Task: estimate the r²SCAN result for orthorhombic cadmium diarsenide (C222$_1$).
Answer: shear modulus of elasticity 22 GPa and Young's modulus E 56 GPa

Task: estimate the r²SCAN+U result for Cu3GeTa3O11 (R-3c).
Answer: shear modulus of elasticity 66 GPa and Young's modulus E 180 GPa

Q: What does r²SCAN give for Li2Y2MgHfZr3N8 (P1)?
A: The shear modulus of elasticity is 92 GPa and the Young's modulus E is 228 GPa.

Q: What does r²SCAN+rVV10 give for rhombohedral CdBi$_6$ (R$\bar{3}$)?
A: The shear modulus of elasticity is 16 GPa and the Young's modulus E is 44 GPa.

Q: What does r²SCAN give for cubic Mg$_3$TaN$_3$F (Pm$\bar{3}$m)?
A: The shear modulus of elasticity is 143 GPa and the Young's modulus E is 347 GPa.

Q: What does r²SCAN+rVV10 give for ErLi<sub>2</sub>RbCl<sub>6</sub> (P312)?
A: The shear modulus of elasticity is 9 GPa and the Young's modulus E is 24 GPa.

Task: estimate the r²SCAN+rVV10 result for rhombohedral KIrSe$_2$ (R$\bar{3}$m).
Answer: shear modulus of elasticity 38 GPa and Young's modulus E 95 GPa

Q: What does r²SCAN give for ZnAu2O4 (I41/amd)?
A: The shear modulus of elasticity is 29 GPa and the Young's modulus E is 78 GPa.

Q: What does GGA-PBEsol give for hexagonal ordered ScSe$_{0.5}$S$_{0.5}$ (P6$_3$/mmc)?
A: The shear modulus of elasticity is 59 GPa and the Young's modulus E is 149 GPa.

Task: estimate the r²SCAN result for trigonal CsBi$_3$Ge$_2$As$_6$O$_{24}$ (P$\bar{3}$).
Answer: shear modulus of elasticity 54 GPa and Young's modulus E 139 GPa

Task: estimate the r²SCAN result for cubic SrCa$_3$BiTe$_3$ (Pm$\bar{3}$m).
Answer: shear modulus of elasticity 15 GPa and Young's modulus E 39 GPa

Task: estimate the r²SCAN+U result for cubic Ba$_2$CuTaO$_6$ (Fm$\bar{3}$m).
Answer: shear modulus of elasticity 87 GPa and Young's modulus E 218 GPa

Q: What does r²SCAN give for monoclinic TlV$_3$O$_8$ (P2$_1$/m)?
A: The shear modulus of elasticity is 12 GPa and the Young's modulus E is 31 GPa.

Q: What does r²SCAN+rVV10 give for orthorhombic Cs$_2$MgCd$_2$Te$_4$ (Pnma)?
A: The shear modulus of elasticity is 9 GPa and the Young's modulus E is 22 GPa.

Q: What does r²SCAN give for CuHg2GaS4 (I-4)?
A: The shear modulus of elasticity is 24 GPa and the Young's modulus E is 65 GPa.

Task: estimate the r²SCAN+rVV10 result for monoclinic Ca$_2$Ti$_2$SnO$_8$ (C2/m).
Answer: shear modulus of elasticity 46 GPa and Young's modulus E 125 GPa